First-principles data

Formula, Space group, System, Theory, Remark, Result
Mg6SO3Se2, P1, +2% biaxial strain in the (100) plane, r²SCAN, without LO-TO splitting, highest optical phonon frequency at Γ 531 cm⁻¹
ZrTi2SiO8, Cmmm, -, HSE, -, "mass per unit volume 4.650 g cm⁻³; mean nearest-neighbor separation 1.877 Å; lattice parameter a 6.338 Å; cell length b 6.484 Å; lattice parameter c 5.962 Å; ⟨d_NN⟩ (Si site, 6-fold coordination) 1.813 Å"
Au1 In1 Mg4, #97, -, SCAN, -, ΔH_f -0.4 eV atom⁻¹
As1 B3 In1 N3, #156, -, PET-OMAD-S (machine-learned potential), -, cell volume per atom 12 Å³ per atom
I4 K2 Se1, #139, -, GGA-PBEsol, -, cell volume per atom 42 Å³ per atom
Co2 Cu1 Nb3, #164, uniaxial [11-20] strain of -1%, HISS, -, cell volume per atom 14 Å³ per atom
TaVMo2, Cmmm, -, r²SCAN, -, "mass per unit volume 11.31 g cm⁻³; mean nearest-neighbor separation 2.629 Å; lattice parameter a 3.151 Å; cell length b 4.560 Å; lattice parameter c 8.657 Å; ⟨d_NN⟩ (V site, 8-fold coordination) 2.676 Å"
As1 Ca3 I2 Mg1 P1, #6, -, GGA-PBEsol, -, mean clamped-ion dielectric constant 6.549; n_∞ (orientational average) 2.559
LiMg2AlSe4, I-4, -, r²SCAN, doubtful, harmonic mean of the directional hole effective masses 0.674 mₑ
Ru2RhNiAl4, Pmm2, -1% uniaxial strain along [100], HSE, -, cell volume per atom 13 Å³ per atom
Ag1 Hf1 Ti1, #129, -, vdW-DF-cx, doubtful: it includes the strain energy of another functional's geometry, ΔH_f -0.1 eV atom⁻¹
Ca1 Mn2 Sn2, #139, -, r²SCAN, -, ΔH_f -0.4 eV atom⁻¹